Simulation summary

Formula & Space group & Functional & Permittivity at 633 nm (ε1) & Permittivity at 633 nm (ε2) \\
\hline
PdHf₂Si₂ & Immm & r²SCAN & 1.5 & 16 \\
Ag₄SbS₅ & I4/m & r²SCAN & 1.3 & 5.8 \\
Ga₂ZnIrBa & P4/mmm & r²SCAN & 12 & 12 \\
InNi₄La & Cmmm & r²SCAN & -9.0 & 21 \\